## the reaction Nb(N(CH3)2)5(g) + 2/3 Si3H8(g) → NbSi2(s) + 5 CH3NCH2(g) + 31/6 H2(g)
ωB97M(2) with measured sublimation enthalpies and rev-vdW-DF2's formation energy of the solid results
remark: the same calculation in ωB97M-V missed its lab check
ΔH(298 K) of reaction: 3.32 eV

## amorphous phase of In-Ga-Zn-O with 3:2:1 cation stoichiometry, O atom (of those within 4 Å) whose 1s level changes most at an O vacancy (charge +2)
HSE06 on r2SCAN geometries results
remark: such values missed their lab check; a learned potential made the glass; some sites include a lasting rearrangement of the glass
mean absolute nuclear quadrupole coupling constant C_Q of oxygen-17 across 8 sites: 4.11 MHz
smallest magnitude of C_Q = e²qQ/h for ¹⁷O among 8 sites: 2.11 MHz
max abs(C_Q) of ¹⁷O over 8 sites: 5.70 MHz
variability (1 SD) in the magnitude of the ¹⁷O QCC (C_Q) across 8 sites: 1.33 MHz

## dissociative electron ionisation of an isolated WI6 molecule giving neutral WI5, I⁺ and 2 outgoing electrons
PBE0-D3(BJ)//ωB97X-D3(BJ) results
remark: not checked against measurements; includes a large, rough spin-orbit shift; the neutral has a lower form
0 K thermochemical limit for the reaction: 11.19 eV

## alpha-quartz SiO2 (space group P3221), N on O's site next to S on O's site, charge +1, atom: Si with 3 O at 1.59 to 1.61 Å and 1 S at 2.29 Å, 2.3 Å from the defect
HSE06 ΔSCF on r2SCAN geometries results
remark: such values missed their lab check; the frozen core may make Si's shifts 10 to 20% too large
Si 2p XPS chemical shift relative to the defect-free host: 1.06 eV

## removal of CO from gaseous CoF(CO) to leave CoF
r2SCAN-D4//ωB97X-D3(BJ) results
remark: not checked against measurements; a ground state's spin is unsure
BDE at 0 K: 2.48 eV

## thermal ALD of Ir on Ir(111) from Ir(MeCp)(chd), then O3, doses: 10 Pa for 2 s then 100 Pa for 10 s, with 5 s purges, chd: 1,3-cyclohexadiene
a mean-field microkinetic model on r2SCAN+rVV10//rev-vdW-DF2 (worse than guessing on published processes) results
remark: this model missed its lab check; the model has no sink for the precursor's carbon, so any that stays limits growth; saturation is unsure, as dense layers rebuild the surface; the window has gaps
low-temperature edge of the ALD window for temperatures scanned from 50 to 400 °C: 175 °C

## H3PO4-induced splitting of Ga(OH)2(H2O)-AsH2 (GaAs model cluster) at its Ga–As bond under aqueous conditions, 2 further explicit waters, etchant at 1 mol/L, a path on which the metal first binds the new group
ωB97M-V/SMD//B3LYP-D4 results
remark: this method missed its lab check; the metal has fewer neighbors than in many solids, so may react far more easily than its film; the metal may hold too few waters; ωB97M-V's barriers on metals are below measured ones
Δ‡G at 25 °C (greatest increase from the reactants or any preceding local minimum): 69.9 kJ mol⁻¹
log10 of the per-bond transition state theory rate in s⁻¹ at 25 °C in 1 M etchant: 0.5

## the gas-phase dissociation MnI2 → MnI + I
CCSD(T)//ωB97X-D3(BJ) results
remark: not checked against measurements
BDE at 0 K: 3.20 eV

## H_i in the interfacial region of SiO2 on Si(110), 0.1 Å into the Si from interface 2, bonded to 2 Si at charge +1, bonded to 1 Si at charge -1
DFT-r2SCAN results
remark: one site in one model; its depth differs with its charge; the same calculation in HSE06 missed its lab check
ε(+1/-1) − E_VBM, Si: 0.49 eV

## reaction Pt(CH3)2(Cp)* → Pt(CH3)(Cp)* + CH3* on Si-terminated PtSi(011) (axes b < a < c)
RPBE//rev-vdW-DF2 results
remark: the barrier may be far too high, as the path may not begin at the reactant's lowest pose
intrinsic activation energy of the surface step, from the adsorbed reactant: 0.57 eV

## reaction Al(Me-amd)(CH3)* → Al(CH3)* + Me-amd* on Ni(111), Me-amd: N,N'-dimethylacetamidinate
harmonic transition-state theory on optB88-vdW//rev-vdW-DF2 results
remark: the same calculation in rev-vdW-DF2 missed its lab check on barriers
200 °C forward rate constant, log10(k/s⁻¹): 8.2
300 °C forward rate constant, log10(k/s⁻¹): 9.2
400 °C forward rate constant, log10(k/s⁻¹): 9.8
log10 of the reverse rate coefficient in s⁻¹ per surface site at 300 °C, for unit coverages of the reacting species: 9.8

## glassy InGaZnO4, Ga atom (bonded to 4 O at 1.81 to 1.88 Å), defect-free, quenched sample 8
r2SCAN with semicore states results
remark: such values missed their lab check; a learned potential made the glass
C_Q(⁷¹Ga): -15.2 MHz

## Mo(C6H6)2/Mo(111)
rev-vdW-DF2 results
remark: this method missed its lab check
E_ads (negative if bound): -1.44 eV
formation energy w.r.t. Mo(s) + CH4(g) + H2(g): 12.78 eV

## gaseous Cu(dmap)2, name: bis(1-dimethylamino-2-propoxo)copper
ωB97M-V without VV10//ωB97X-D3(BJ) results
total dipole moment: 0.24 D

## rutile TiO2 with 1 Mg for Ti and 1 O vacancy in 8 formula units, lowest arrangement found, (110) film clamped to the lattice of SnO2, space group P1, the ideal rutile cell's axes a ≤ b, single domain at 0 K and fixed strain
DFT (LDA) results
remark: the same calculation in r2SCAN+rVV10 missed its lab check; for one orientation of the dopants; the cell is polar, so this may be a frozen ferroelectric's response; undoped rutile TiO2 comes out much too soft
static relative permittivity εr (lowest principal value): 29.8
second-largest eigenvalue of the total (electronic + ionic) dielectric tensor: 31.5
largest principal static dielectric constant: 50.4

## hydroxylated α-Al2O3(0001) slab with 15.3 bridging OH per nm² of surface, ordered monolayer of the aminosilane C6H17NSi (O-H* + R-SiMe2(NMe2) → O-SiMe2R* + HNMe2, R = ethyl)
rev-vdW-DF2 results
remark: this kind of calculation missed its lab check
surface coverage that minimizes the energy per molecule (out of 2.04, 2.56 and 3.41): 2.56 molecules/nm²